DFT results

r2SCAN meta-GGA gives BaLaTi2O6 [#123] a volume per atom of 12.5 Å^3/atom.
DFT (PBEsol) gives Cu3Co4Ni5 [#25] a volume per atom of 10.6 Å^3/atom.